Simulation summary

* hexagonal BaCaSi [P$\bar{6}$2m]: r²SCAN CIELAB lightness L* 74, a* 1, b* (CIELAB color) 6, C* 6
* Sr3Pd2O5 [Immm]: r²SCAN CIELAB lightness L* 58, a* -6, b* (CIELAB color) 7, C* 9
* Sc2HfAuN [P4/mmm]: r²SCAN CIELAB lightness L* 74, a* -4, b* (CIELAB color) -7, C* 8
* Y5Pt2Bi [I4/mcm]: r²SCAN CIELAB lightness L* 70, a* 9, b* (CIELAB color) 5, C* 10
* tetragonal Ti$_5$NiPd$_4$ [P4/mmm]: r²SCAN CIELAB lightness L* 75, a* 3, b* (CIELAB color) 3, C* 5
* Pt3Sb [Cmmm]: r²SCAN CIELAB lightness L* 82, a* -1, b* (CIELAB color) -1, C* 2
* monoclinic SrPd$_2$Bi$_3$ [C2/m]: r2SCAN+rVV10 CIELAB lightness L* 81, a* -1, b* (CIELAB color) 7, C* 7
* SrPt5Si3 [Cmcm]: r²SCAN CIELAB lightness L* 76, a* 2, b* (CIELAB color) 4, C* 4
* Sc6PdTe2 [P-62m]: r²SCAN CIELAB lightness L* 73, a* 8, b* (CIELAB color) 6, C* 10
* cubic Sr$_3$Ru$_4$Sn$_4$ [I$\bar{4}$3m]: r²SCAN CIELAB lightness L* 70, a* 3, b* (CIELAB color) -2, C* 4
* hexagonal ZrPo [P6$_3$/mmc]: r²SCAN CIELAB lightness L* 77, a* -2, b* (CIELAB color) 7, C* 8
* orthorhombic Y$_2$Pt$_3$Si$_2$ [Pbam]: r²SCAN CIELAB lightness L* 75, a* 0.00, b* (CIELAB color) 3, C* 3
* orthorhombic Pd$_3$Sn$_2$As [Cmc2$_1$]: r²SCAN CIELAB lightness L* 81, a* -1, b* (CIELAB color) 3, C* 3
* SrMg2ZnIn [I4mm]: r²SCAN CIELAB lightness L* 85, a* -3, b* (CIELAB color) 13, C* 13
* HfSe [P-6m2]: r²SCAN CIELAB lightness L* 74, a* 2, b* (CIELAB color) 3, C* 4
* monoclinic Sc$_2$Zn$_3$Ga$_2$ [C2/m]: r²SCAN CIELAB lightness L* 77, a* -2, b* (CIELAB color) 3, C* 3
* orthorhombic VW$_2$Si$_6$ [C222]: r²SCAN CIELAB lightness L* 77, a* 1, b* (CIELAB color) 4, C* 5
* orthorhombic CaMg$_4$Ir [Pmma]: r²SCAN CIELAB lightness L* 81, a* 5, b* (CIELAB color) 6, C* 8
* cubic Ir$_2$CuGa [Fm$\bar{3}$m]: r²SCAN CIELAB lightness L* 74, a* 0.00, b* (CIELAB color) -1, C* 1
* cubic ZnGa$_3$ [Pm$\bar{3}$m]: r²SCAN CIELAB lightness L* 97, a* 0.00, b* (CIELAB color) 0.00, C* 0.00
* WNi4Ru [Cmmm]: r²SCAN CIELAB lightness L* 84, a* 1, b* (CIELAB color) 0.00, C* 1
* monoclinic Sc$_2$Hf$_3$NbN$_6$ [C2/m]: r²SCAN CIELAB lightness L* 91, a* -3, b* (CIELAB color) 16, C* 17
* orthorhombic Cu$_2$Au$_6$Al [Fmmm]: r²SCAN CIELAB lightness L* 84, a* 9, b* (CIELAB color) 12, C* 15
* tetragonal La$_2$Ni$_3$AuAs$_4$ [P$\bar{4}$m2]: r²SCAN CIELAB lightness L* 74, a* 1, b* (CIELAB color) 4, C* 4